r2SCAN+rVV10 gives polar orthorhombic (Pca21) Hf$_{0.25}$Zr$_{0.75}$O$_2$ with La on 6.25% of the cation sites and compensating vacancies on 1.56% of the O sites (zero external stress, one Zr$_{23}$Hf$_7$La$_2$O$_{63}$ SQS supercell, one domain, index 1 for the long axis and 3 for the polar axis, pointing along P relative to fluorite) (remark: not checked against measurements) a piezoelectric constant d33 of -2.8 pm/V, a piezoelectric constant d31 of -2.5 pm/V, a piezoelectric constant d32 of -3.4 pm/V, a piezoelectric constant d15 of -3.9 pm/V, a piezoelectric constant d24 of 7.5 pm/V and a piezoelectric constant d33,f of a clamped film (along c) of -4.69 pm/V.
LDA predicts that rock-salt ZnO with 8.33% In substitution and 4.17% compensating cation vacancies (both per cation site) (fully relaxed, single Zn$_{42}$In$_4$O$_{48}$ SQS) (remark: not checked against measurements) has a lattice constant a of 4.249 Å.
rev-vdW-DF2 gives a bilayer of ZrSSe (S-Zr-Se from the bottom) sliding from AbC AcB to AbC BaC stacking (sites lettered from the bottom, anions in capitals) (remark: not checked against measurements; sensitive to the choice of valence shells) an interlayer binding energy (in AbC BaC stacking) of 18.40 meV/Å², a sliding barrier (out of AbC BaC stacking) of 14.28 meV per unit cell, a sliding barrier per area (out of AbC BaC stacking) of 1.196 meV/Å², a sliding barrier (out of AbC AcB stacking) of 10.55 meV per unit cell and a peak interlayer shear stress (out of AbC BaC stacking) of 264 MPa.
LAK on r2SCAN geometries gives an O atom (neighbours Ga at 1.84 Å (which has 4 O), Ga at 1.85 Å (4 O), Ga at 2.09 Å (4 O); 2.84 Å from the defect) at an O vacancy with one H 2.5 Å away (charge 0; as H on metal; the missing O was bonded to 3 Ga; the metals nearest to the vacant site are Ga at 1.8 Å, Ga at 1.8 Å, Ga at 2.5 Å, Ga at 3.1 Å and Ga at 3.4 Å) in amorphous Ga2O3 (remark: a learned potential made the glass; this form is never the stable one in HSE06) a net s spin on the atom (in its PAW sphere) of 0.010 electrons and a net p spin on the atom (in its PAW sphere) of 0.054 electrons.